Task: estimate the HSE06 result for a neutral Ge vacancy in Y4Ir7Ge6 (Im-3m) (34-atom cell).
Answer: mean density of states in a window of roughly ±0.4 eV centred on EF 0.370 states/eV per atom

Task: estimate the MGGAC result for the neutral point defect O_i in C4MoTi6V (No. 160) (supercell of 24 atoms).
Answer: mean density of states in a window of roughly ±0.4 eV centred on EF 0.617 states/eV per atom

Task: estimate the r2SCAN+rVV10 result for Zr3PdCu2Al3 (P31m).
Answer: mean density of states in a window of roughly ±0.4 eV centred on EF 0.500 states/eV per atom

Q: What does PBEsol give for a neutral Ge vacancy (site 1 of 2) in La5Ge2Te (Fmmm) (32-atom cell)?
A: The mean density of states in a window of roughly ±0.4 eV centred on EF is 1.204 states/eV per atom.

Task: estimate the r²SCAN result for the neutral point defect V_Cu in Al2Co2Cu (No. 166) (supercell of 35 atoms).
Answer: mean density of states in a window of roughly ±0.4 eV centred on EF 0.619 states/eV per atom, spin polarization near the Fermi level -41.02 %, net spin magnetization integrated over the cell 21.03 Bohr magnetons and highest spin moment of any atom 1.657 Bohr magnetons

Q: What does r²SCAN give for the neutral point defect In_i in InLa12Y3 (No. 123) (supercell of 32 atoms)?
A: The mean density of states in a window of roughly ±0.4 eV centred on EF is 1.247 states/eV per atom.

Task: estimate the r2SCAN+rVV10 result for Zr2MnZn (P4/mmm).
Answer: mean density of states in a window of roughly ±0.4 eV centred on EF 0.807 states/eV per atom

Q: What does r2SCAN+D3(BJ) give for omega-phase Ti?
A: The mean density of states in a window of roughly ±0.4 eV centred on EF is 1.003 states/eV per atom.